{"formula": "a-InGaZnO4", "case": "Zn atom (bonded to 4 O and 1 H; to 5 O without the defect; 1.94 Å from the defect) at an O vacancy holding one H (charge +1; as H on metal; the missing O was bonded to 1 In, 1 Ga and 2 Zn; nearest metals Ga at 1.9 Å, Zn at 2.3 Å, Zn at 2.4 Å, In at 2.5 Å and Zn at 3.2 Å)", "xc": "HSE06 on r2SCAN geometries", "remark": "such values missed their lab check; a learned potential made the glass", "QCC C_Q for Zn-67 [MHz]": -23.0}